DFT results

[harmonic transition-state theory on r2SCAN+rVV10//rev-vdW-DF2] conversion of adsorbed C2H5 and adsorbed oxygen into adsorbed CH3CH and adsorbed OH on Ir(111) (remark: the same calculation in rev-vdW-DF2 missed its lab check on barriers): log10 of the forward rate constant in site⁻¹ s⁻¹ at 200 °C and unit coverages = 0.7, log10 of the forward rate constant in site⁻¹ s⁻¹ at 300 °C and unit coverages = 2.8, log10 of the forward rate constant in site⁻¹ s⁻¹ at 400 °C and unit coverages = 4.3, log10 of the backward rate constant in site⁻¹ s⁻¹ at 300 °C and unit coverages = 3.2
[harmonic transition-state theory on r2SCAN+rVV10//rev-vdW-DF2] Mo(CO)4(ads) → Mo(CO)3(ads) + CO(ads) on Mo(110) (remark: the same calculation in rev-vdW-DF2 missed its lab check on barriers): log10 of the forward rate coefficient in s⁻¹ at 200 °C = 10.7, log10 of the forward rate coefficient in s⁻¹ at 300 °C = 11.1, log10 of the forward rate coefficient in s⁻¹ at 400 °C = 11.4, log10 of the backward rate constant in site⁻¹ s⁻¹ at 300 °C and unit coverages = 7.5